First-principles data

We ran rSCAN on KScHfSnO$_{6}$ (space group Pm, #6) and found that its CBM effective mass is 0.48 m₀.

We ran DFT (PBEsol) on MgZnCd4Te6 (space group Cm) and found that its CBM effective mass is 0.08 m₀.

When ordered In$_{0.5}$Al$_{0.5}$N (space group P3m1, #156) is calculated with PW91, the CBM effective mass is 0.14 m₀.

We ran PBE+D3(BJ) on ordered Cd$_{0.75}$Zn$_{0.25}$Te$_{0.25}$Se$_{0.75}$ (space group R3m, #160) and found that its CBM effective mass is 0.05 m₀.

When Mg$_{3}$ZnCd$_{2}$S$_{3}$Se$_{3}$ (space group P31m, #157) is calculated with rSCAN, the CBM effective mass is 0.18 m₀.

When ordered MgSe$_{0.75}$Te$_{0.25}$ (space group Cm, #8) is calculated with DFT (PBEsol), the CBM effective mass is 0.18 m₀.

When a sheet of Al2TeSe (space group R3m) (3 layers) is calculated with PBE+D3(BJ), the CBM effective mass is 0.43 m₀.

When ordered Hf$_{0.5}$Zr$_{0.5}$O$_{2}$ (space group Pban, #50) is calculated with mBJ, the CBM effective mass is 1.27 m₀.

We ran DFT (PBE) on In$_{3}$Al$_{2}$GaZn$_{3}$O$_{12}$ (space group Cm, #8) and found that its CBM effective mass is 0.23 m₀.

We ran AM05 on Hf$_{2}$SnS$_{2}$Se$_{4}$ (space group Cm, #8) (remark: doubtful) and found that its CBM effective mass is 0.60 m₀.

We ran mBJ on ordered K$_{0.5}$Li$_{0.5}$TaO$_{3}$ (space group R3, #146) and found that its CBM effective mass is 0.80 m₀.

We ran DFT-LDA on Ba2Sr2Hf3ZrO12 (space group P4mm) and found that its CBM effective mass is 0.46 m₀.

We ran DFT (PBE) on LaYAl$_{2}$O$_{6}$ (space group R32, #155) and found that its CBM effective mass is 1.33 m₀.

We ran rev-vdW-DF2 on ordered SnS$_{0.5}$Se$_{0.5}$ (space group Pmc2$_{1}$, #26) and found that its CBM effective mass is 0.20 m₀.

We ran r2SCAN+D3(BJ) on a nanosheet of AlCl₃ (space group C2/m) (layer count 1) and found that its CBM effective mass is 1.29 m₀.

We ran LDA (VWN) on SnSSe (space group P3m1, #156) and found that its CBM effective mass is 0.29 m₀.

We ran r2SCAN meta-GGA on A-type yttrium sesquioxide and found that its CBM effective mass is 0.80 m₀.

When ordered ZnTe$_{0.25}$Se$_{0.5}$S$_{0.25}$ (space group P$\bar{4}$2m, #111) is calculated with GLLB-SC, the CBM effective mass is 0.14 m₀.

When CaMgCr$_{4}$O$_{8}$ (space group F$\bar{4}$3m, #216) is calculated with r2SCAN meta-GGA (remark: not the ground state), the CBM effective mass is 1.03 m₀.

We ran DFT (PBEsol) on CsTlSnCl6 (space group F-43m) and found that its CBM effective mass is 0.49 m₀.

We ran PBEsol+D3 on ordered BaSe$_{0.25}$S$_{0.75}$ (space group Pm$\bar{3}$m, #221) and found that its CBM effective mass is 0.39 m₀.

We ran r2SCAN+D3(BJ) on a sheet of Hf2Sn2S3Se5 (space group Cm) (1 layer) and found that its CBM effective mass is 0.65 m₀.

When ScAl$_{2}$InO$_{6}$ (space group Cm, #8) is calculated with SCAN, the CBM effective mass is 0.47 m₀.

We ran r2SCAN meta-GGA on Ca$_{4}$PSbO (space group I4mm, #107) and found that its CBM effective mass is 0.27 m₀.